1. AlYO3 perovskite, temperature: 300, grain: 20: r2SCAN lattice thermal conductivity in its best direction at 300 K by the Boltzmann equation in r2SCAN 12.41 W/(m K), mean lattice thermal conductivity with one isotope of each element at 300 K by the Boltzmann equation in r2SCAN 11.41 W/(m K), share of the heat-carrying phonons' scattering that is by four-phonon collisions at 300 K by the Boltzmann equation in r2SCAN 3.0 %, free path beyond which half of the heat is carried at 300 K by the Boltzmann equation in r2SCAN 87.1 nm, lattice thermal conductivity along a at 300 K by the Boltzmann equation in r2SCAN 9.99 W/(m K), lattice thermal conductivity along b at 300 K by the Boltzmann equation in r2SCAN 12.41 W/(m K) [expt.: thermal conductivity = 11 W/(m K) (orthorhombic, single crystal, 300 K, undoped)]
2. intermetallic Zr5Zn4(101) surface (space group I4/mmm, no. 139): r2SCAN work function 3.89 eV
3. Hf2AsN2 (space group R-3m, no. 166): vdW-DF3-opt2 density 10.04 g/cm³, energy above competing phases 414 meV/atom, states at Fermi level 0.30 per eV per atom
4. ZnSe2O5 (space group Pbcn, no. 60): r²SCAN+rVV10 volume 13.2 Å³ per atom
5. Mg31ZnO32 (space group P4/mmm), (001) surface: r2SCAN surface energy 1.09 J/m²
6. TiF4 (space group I4/mmm): optB86b-vdW energy of formation -3.42 eV per atom [expt.: TiF4 (Pnma): formation enthalpy = -1649.3 kJ/mol (298.15 K)]
7. CsCu2NbTe4 (cesium copper niobium telluride) (space group Ama2, no. 40): r²SCAN+rVV10 density 5.61 g/cm³, energy above competing phases -15 meV/atom, cohesive energy 3.82 eV/atom
8. HgIn2Se4 (mercury indium selenide) (space group I-4, no. 82): DD-RSH-CAM with spin-orbit coupling computed excess of the least direct gap over the band gap by DD-RSH-CAM 0.00 eV